We ran r²SCAN on Hf3Mo3Ir2 [R32] and found that its ΔH$_f$ is -0.38 eV per atom.

We ran r²SCAN on Ni3Fe3O8 [Imm2] and found that its ΔH$_f$ is -1.43 eV per atom.

We ran r2SCAN+rVV10 on cubic K$_4$Sn [Im$\bar{3}$m, cubic] and found that its ΔH$_f$ is -0.06 eV per atom.

We ran r²SCAN on trigonal Hf$_3$Pb$_2$C$_2$ [P$\bar{3}$m1, trigonal] (spin-unpolarized) and found that its ΔH$_f$ is -0.69 eV per atom.

We ran r²SCAN on Li2Ni3RuO8 [R-3] and found that its ΔH$_f$ is -1.37 eV per atom.

When Mo3Be [Cmcm] is calculated with r²SCAN, the ΔH$_f$ is -0.09 eV per atom.

We ran r2SCAN+rVV10 on trigonal Ca$_2$MgS$_3$ [P$\bar{3}$m1, trigonal] and found that its ΔH$_f$ is -2.20 eV per atom.

We ran HSEsol on tetragonal LiBe$_2$InTe$_4$ [I$\bar{4}$, tetragonal] and found that its ΔH$_f$ is -0.60 eV per atom.

When ThPtSn [F-43m] is calculated with GGA-PBEsol, the ΔH$_f$ is -1.05 eV per atom.

We ran r2SCAN+rVV10 on tetragonal CsNa$_2$CuO$_2$ [I4/mmm, tetragonal] and found that its ΔH$_f$ is -1.25 eV per atom.

We ran r²SCAN on triclinic Cu$_5$O$_2$(SeO$_3$)$_2$Cl$_2$ [P$\bar{1}$, triclinic] and found that its ΔH$_f$ is -0.79 eV per atom.

When tetragonal Ti$_3$SnH$_2$ [P4$_2$/mmc, tetragonal] is calculated with r²SCAN, the ΔH$_f$ is -0.48 eV per atom.

We ran r²SCAN on tetragonal Li$_3$CuH$_5$ [P4/mbm, tetragonal] and found that its ΔH$_f$ is -0.19 eV per atom.

We ran r²SCAN on tetragonal Fe$_3$Co$_4$Ga [P4/mmm, tetragonal] and found that its ΔH$_f$ is -0.24 eV per atom.

When tetragonal Nb$_4$O$_5$ [P4$_2$/nmc, tetragonal] is calculated with r²SCAN, the ΔH$_f$ is -2.41 eV per atom.

When Gd2IrTl2 [Pn-3m] is calculated with r²SCAN, the ΔH$_f$ is -0.24 eV per atom.

When orthorhombic Al$_3$O$_3$N [Imm2, orthorhombic] is calculated with r2SCAN+D4, the ΔH$_f$ is -2.80 eV per atom.

When FeZrF6 [P-1] is calculated with r2SCAN+U, the ΔH$_f$ is -3.47 eV per atom.

When monoclinic FeSnS$_3$ [Cc, monoclinic] is calculated with r²SCAN, the ΔH$_f$ is -0.43 eV per atom.

We ran HSE on tetragonal Ag$_2$BaSiSe$_4$ [I$\bar{4}$2m, tetragonal] and found that its ΔH$_f$ is -0.93 eV per atom.

We ran r2SCAN+rVV10 on trigonal Rb$_2$Ni$_4$O$_8$(CO$_3$) [P3m1, trigonal] and found that its ΔH$_f$ is -1.26 eV per atom.

We ran GGA-PBE on Na2MnFeH6 [R3m] and found that its ΔH$_f$ is -0.02 eV per atom.

When ScTi4Si3 [Cmcm] is calculated with GGA-PBE, the ΔH$_f$ is -0.77 eV per atom.

We ran r2SCAN+rVV10 on monoclinic ThGeF$_8$ [Cm, monoclinic] and found that its ΔH$_f$ is -3.50 eV per atom.